First-principles data

We ran r2SCAN+rVV10 on a surface Si atom (bonded to 4 N; 2.8 Å below the surface's top heavy atom; one of 9 alike) of β-Si3N4(0001) surface with 6.0 OH and 6.0 NH groups per nm² (remark: the surface is metastable, as it has a lower form) and found that its smallest bonded Si–N distance is 1.72 angstrom and its longest Si-N bond distance is 1.74 angstrom. When a surface Si atom (bonded to 4 N; 3.4 Å below the surface's top heavy atom) of amorphous Si2N2O with 1.7 NH2, 3.4 OH and 3.4 NH per nm² is calculated with r2SCAN+rVV10 (remark: one small patch, and a learned potential made the glass; the surface is metastable, as it has a lower form), the smallest bonded Si–N distance is 1.72 angstrom and the longest Si-N bond distance is 1.84 angstrom.